r2SCAN+rVV10 on rescaled rev-vdW-DF2 geometries run on one Pd atom filling a single Cu vacancy 3.5 Å beneath the Al-terminated (001) facet of CuAl₂ (θ) (remark: the same calculation in rev-vdW-DF2 missed its lab check on pure metals) finished: reaction energy ΔE for host + Pd(s) → Pd-substituted host + Cu(s) = -1.18 eV
r2SCAN meta-GGA run on amorphous In-Ga-Zn-O (In:Ga:Zn = 2:1:3), O atom (bonded to 2 In and 2 Zn; 2.61 Å from the defect) at interstitial H (charge -1; as a hydroxyl; nearest metals Ga at 2.3 Å, Zn at 2.6 Å, Ga at 2.6 Å, In at 2.8 Å and In at 2.8 Å) (remark: not checked against measurements; a learned potential made the glass; metals trap two of the electrons, and in HSE06 such forms are almost never as stable as charge +1; includes a lasting rearrangement of the glass; without the cell's charged background, about 0.2 eV higher per unit of positive charge; with the core hole its sign may differ) finished: O 1s binding energy shift in the initial-state approximation, relative to the O mean in the pristine film = 0.17 eV, change in the atom's initial-state O 1s binding energy on introducing the defect = -0.19 eV
DD-r2SCAN run on c-silicon, pair made of Ga on a lattice site and Se on a lattice site, most stable geometry for each charge state finished: (1+/0) defect level above the top of the valence band = 0.86 eV, pressure dependence of the (+1/0) level above EV, d(ET − EV)/dP = -5 meV/GPa, pressure coefficient of EC − ε(+1/0) = -12 meV/GPa
RPBE//rev-vdW-DF2 run on Ta(CH₂)(CH₃)₂Cl₂–H bond-breaking step Ta(CH₃)₃Cl₂* → Ta(CH₂)(CH₃)₂Cl₂* + H* on Al-terminated Al₃Ta(110) with 3.6 CH₃CH(CH₂)CH₃ nm⁻² preadsorbed, surface cell area 1.4 nm² (remark: the layer rearranges into a higher form than its reference, and a lower one may exist; the reactant is unbound in this method, so this means little) finished: intrinsic activation energy of the surface step, from the adsorbed reactant = 3.14 eV
transition-state theory with Eckart tunneling on ωB97M-V//ωB97X-D3(BJ) (ωB97X-V for some structures) run on gas-phase ligand-exchange reaction ReCl₅ + SiH₂I₂ → ReCl₄I + SiH₂ClI (remark: not checked against measurements; strong spin-orbit coupling is left out) finished: log10 of the per-collision reaction probability at 100 °C in the high-pressure limit = -13.0, log10 of the per-collision reaction probability at 200 °C in the high-pressure limit = -11.4, log10 of the per-collision reaction probability at 300 °C in the high-pressure limit = -10.4, log10 of the per-collision reaction probability at 400 °C in the high-pressure limit = -9.7
PBEsol ΔSCF on r2SCAN+rVV10 geometries run on hydroxylated α-Al₂O₃(0001) (5.1 terminal OH/nm², 5.1 bridging OH/nm²), surface Al atom (bonded to 4 O, and to O of the adsorbate; 1.6 Å below the adsorbate-free surface's top heavy atom) beside intact adsorbed EtOH, adsorbed at a surface density of 0.73 × 10¹⁴ per cm² (remark: a bond of the surface opens) finished: aluminum 2p3/2 core-electron binding energy shift (ΔCEBE) from the same level in the substrate = 0.76 eV
r2SCAN meta-GGA run on Mg-segregated Ru(0001)/wz-AlN(000-1) coincidence interface, N-terminated, substitutional at the Ru site under greatest compression, 0.76 nm² per solute, 4:3 supercell matching, rotation 30°, in-plane strain in AlN of 0.5% and 0.5% (remark: not checked against measurements; an idealized interface, with no sites tried inside the AlN) finished: dopant or impurity segregation energy, bulk Ru substitutional site as zero (negative if trapped) = 0.40 eV
HSE06 hybrid DFT run on 4H-silicon carbide, S atom occupying a C lattice site, 4H polytype, charge +1, spin 1/2, on the hexagonal site of C, about Cs symmetry, nucleus: C with 4 Si at 1.88 to 1.89 Å, 3.56 Å from the atom with the most spin, mean of 2 alike finished: A(¹³C) principal value (smallest in magnitude) = 23.4 MHz, ¹³C hyperfine principal value A2 (intermediate in magnitude) = 23.5 MHz, ¹³C hyperfine tensor eigenvalue with the largest absolute value = 24.0 MHz, core contribution to A_iso(¹³C) = 0.74 MHz
HSE06 hybrid DFT run on BN (F-43m), Bi on B's site (remark: not converged with the cell's size) finished: full width at half maximum of the emission band at 300 K for electron capture at charge +2 = 0.68 eV
DFT (PBEsol) run on S diffusion along the Σ5 (310)[001] symmetric tilt grain boundary in bcc Mo (remark: the same calculation in r2SCAN missed its lab check) finished: activation enthalpy of diffusion in the [001] direction, including any defect formation enthalpy = 1.23 eV, activation enthalpy of diffusion in the [1-30] direction, including any defect formation enthalpy = 1.23 eV, activation energy difference relative to bulk diffusion, along the easiest direction = -1.88 eV, lowest grain-boundary diffusion activation energy relative to bulk, including the segregation energy = -3.93 eV
HSE06-D3(BJ)//r2SCAN+rVV10 run on α-quartz SiO2(0001) with 9.7 F per nm², etch step (*O)2SiF2 + Cl(g) → (*O)SiClF2 + *O• (Cl• breaking the Si-O back bond, from the Si side), 1.44 nm² cell (remark: this method missed its lab check on barriers; semilocal DFT tends to lower or remove radicals' barriers) finished: activation energy from the adsorbed state = 1.65 eV, reverse reaction barrier = 0.32 eV, overall energy barrier (largest energy rise from any state to any later state) = 1.65 eV
r2SCAN ΔSCF on r2SCAN+rVV10 geometries run on adsorbate-free cubic-phase TaN(100) with structural distortion, surface Ta atom (bonded to 5 N, and to S of the adsorbate; 0.7 Å below the adsorbate-free surface's top heavy atom) beside intact adsorbed H2S, adsorbed at a surface density of 0.65 × 10¹⁴ per cm² (remark: its lab check passed, but had no case like this; the thin slab distorts; the surface is metastable, as it has a lower form; the slab is probably too thin, so it may be 0.4 eV off; its calibration, in a metal, may not carry over; at best metastable, as a reacted form is lower) finished: Ta 4f7/2 BE (vs. EF, one-point calibration to experiment) = 23.88 eV
DLPNO-CCSD(T)/CBS//B3LYP-D4 plus ωB97M-V/SMD solvation run on hydrolysis of the Si–F bond of Si(OH)₃-F in water, model with 4 extra explicit waters, reacting associatively in pure water (remark: this method missed its lab check; the change with temperature is unreliable) finished: log10(k_Eyring/s⁻¹) per bond at 80 °C in pure water = -2.0, log10(k_Eyring/s⁻¹) per bond at 160 °C in pure water = -1.3
r2SCAN on r2SCAN+rVV10 geometries run on bare anatase TiO2(101), Si atom (bonded to 3 H and N) of intact adsorbed SiH3(NiPr2), coverage 0.86 per nm² finished: Bader charge on Si in the ground state = 2.75 e, Bader charge of Si with the core hole (hole charge included) = 2.12 e, Bader electrons gained by the adsorbate upon core-hole creation (overestimates the charge transfer) = 0.11
ωB97M-V//r2SCAN+rVV10 with a CCSD(T) cluster correction run on Ge(001)-(2×1):Cl, reaction AsH3(g) + Cl* → AsH2* + HCl(g) (exchange with a surface group; the two bonds swap partners) at a surface Sn atom next to Ge, 2.56 nm² surface cell (remark: not checked against measurements) finished: activation energy from the adsorbed state = 0.89 eV, energy of the transition state above the separated reactants = 0.65 eV, reverse barrier from the adsorbed products = 0.93 eV, overall activation energy, largest rise from any state to a later one, with desorption included = 0.89 eV
DD-r2SCAN run on ZB gallium arsenide, pair made of As on the Ga site and a Te atom occupying an As lattice site, most stable geometry for each charge state finished: P_min (q = 0), lowest principal value of the elastic dipole tensor Pij (P > 0 for expansion) = 8.7 eV, intermediate eigenvalue of the elastic dipole tensor in charge state 0 (positive for lattice expansion) = 8.7 eV, largest principal value of the elastic dipole tensor in charge state 0 (positive for lattice expansion) = 9.3 eV
r2SCAN ΔSCF on r2SCAN+rVV10 geometries run on pristine Co(0001), Mg atom (bonded to 3 C, and to 3 Co of the surface) of intact adsorbed MgCp2, adsorbed at a surface density of 1.19 × 10¹⁴ per cm² (remark: not checked against measurements; partly dissociated, with a bond stretched by over 18%; at best metastable, as a reacted form is lower) finished: core-level Mg 2p3/2 binding-energy shift (relative to Mg bonded to 10 C in gaseous MgCp2, after adding the adsorbate-free surface's work function) = -1.51 eV, initial-state part of the Mg 2p3/2 shift (relative to Mg bonded to 10 C in gaseous MgCp2, after adding the adsorbate-free surface's work function) = 1.31 eV, final-state (screening) part of the Mg 2p3/2 shift (relative to Mg bonded to 10 C in gaseous MgCp2, after adding the adsorbate-free surface's work function) = -2.82 eV
r2SCAN with half a core hole run on amorphous In-Ga-Zn-O (In:Ga:Zn = 3:2:1), mean spectrum of 8 random O atoms, sample 6, generated by quenching, no defect introduced, smeared by 1 eV, energy axis anchored to the peak position measured for ZnO (remark: not checked against measurements; a learned potential made the glass) finished: cross section at the 1st of 2 maxima in the O K-edge NEXAFS spectrum = 0.86 Mb, peak absorption cross section at the oxygen K edge (2nd peak out of 2) = 0.80 Mb
PBEsol on r2SCAN geometries run on cubic TiC (titanium carbide) (Fm-3m), Cd hopping between interstitial positions (remark: not checked against measurements) finished: 3D migration barrier = 4.78 eV, solution energy at the highest saddle point, relative to bulk Cd = 12.81 eV, energy of the true interstitial relative to the lowest-energy configuration, in which it occupies a host site = 4.03 eV, interstitial migration energy Em along a path that never takes a substitutional site = 0.99 eV
transition-state theory with Eckart tunneling on r2SCAN-D4//ωB97X-D3(BJ) run on the gas-phase silylation Mo(CH2CHCH2)Cp(CO)2 + SiH2Cl2 → Mo(SiHCl2)Cp(CO)2 + CH3CHCH2 (remark: not checked against measurements; part of the path wasn't followed, so the barrier may be higher) finished: log₁₀[k∞(100 °C)/(cm³ molec⁻¹ s⁻¹)] = -27.3, log₁₀[k∞(200 °C)/(cm³ molec⁻¹ s⁻¹)] = -24.6, log₁₀[k∞(300 °C)/(cm³ molec⁻¹ s⁻¹)] = -22.9, log₁₀[k∞(400 °C)/(cm³ molec⁻¹ s⁻¹)] = -21.6
r2SCAN+rVV10 run on wurtzite-phase GaN(0001) capacitor with IrO₂-terminated SrIrO₃(001) top and bottom electrodes shorted together, 8 cation planes thick, cubic perovskite SrIrO3 strained to fit the film, single domain, at the interface that the polarization points away from (remark: not checked against measurements; an electrode reconstructed; an interface reacted) finished: surface density of contacts between the film's N and the electrode's Sr = 1.3 per nm², shortest N(film)–Sr(electrode) distance = 3.01 angstrom, avg. contact length, film N to electrode Sr = 3.01 angstrom
harmonic transition-state theory on optB88-vdW//rev-vdW-DF2 run on the reaction N2O* → NO* + N* on Ru(0001) precovered with 2.0 CH2CHCHCH2 per nm², 1.02 nm² cell (remark: the same calculation in rev-vdW-DF2 missed its lab check on clean surfaces' barriers) finished: log10 of the forward rate coefficient in s⁻¹ at 200 °C = 11.8, log10 of the forward rate coefficient in s⁻¹ at 300 °C = 12.0, log10 of the forward rate coefficient in s⁻¹ at 400 °C = 12.1, common logarithm of the rate constant of the back reaction in s⁻¹ per site, at 300 °C and unit coverages = -5.8, log10 γ (reaction probability per gas-phase collision with the surface, no blocking by the layer, 300 °C) = 0.0
harmonic transition-state theory on RPBE//rev-vdW-DF2 run on SiH₃N(CH₃)₂* dissociation into SiH₂N(CH₃)₂* and H* on Si-terminated NbSi₂(10-12) with 5.2 preadsorbed I atoms per nm², surface cell area 1.53 nm² (remark: the surface itself rearranges; the layer rearranges into a higher form than its reference, and a lower one may exist; any barrier to entering the layer is left out; no saddle, as the path falls straight to the products; may be too fast, as any rise to the separated fragments isn't counted) finished: log10 γ (reaction probability per gas-phase collision with the surface, no blocking by the layer, 300 °C) = -14.8
r2SCAN molecular dynamics run on reconstructed bare monoclinic HfO₂(001) with O then replaced by 2 F at 5.7 per nm², recoil ejection of HfF from the surface, HfF kicked collectively along the outward normal, 3 Hf–O + 3 Hf–F bonds to the surface, Hf depth 1.69 Å below the top atom, cell area 1.06 nm², 0 K (remark: not checked against measurements; may be off, as the trajectory didn't conserve energy well; the threshold for a recoil of one of its atoms alone could be quite different) finished: threshold energy for recoil ejection of Hf in the form of HfF₄ = 12.2 eV